Calculated properties

Within r2SCAN, intermetallic CrFePt2 (P4/mmm) is found to have an average volume per atom of 14 Å³/atom.
Within r2SCAN, inverse spinel CuFe2O4 (Imma) is found to have an energy above the convex hull of competing phases of 28 meV atom⁻¹.
Within r2SCAN, Hf11Sn2N10 (P-6m2) is found to have a formation energy per atom of -1.6 eV per atom.
Within HSE06, SrZrGeO5 (C2/c) is found to have a calculated Eg^dir of 5.49 eV and a calculated band gap with SOC of 5.49 eV.
Cu3AsS4 (P-43m) was studied in r2SCAN, where its formation energy per atom equals -0.3 eV per atom. When Cu3AsS4 (enargite, Pmn21) is measured, the formation enthalpy is -179 kJ/mol (298.15 K).
Na2SbAsO6 (R3) was studied in G₀W₀@r2SCAN (with r2SCAN's spin-orbit coupling added), where its calculated minimum direct band gap (G0W0+SOC) equals 6.07 eV and its calculated offset of the smallest direct gap above the band gap in G0W0 with SOC equals 0.13 eV.
intermetallic NaLiPt4Al8 (R-3m) was studied in r2SCAN, where its average volume per atom equals 17 Å³/atom.
A neutral S vacancy in KY2PS2 (P-3m1) (S-rich) was studied in r2SCAN, where its energy of formation equals 4.6 eV.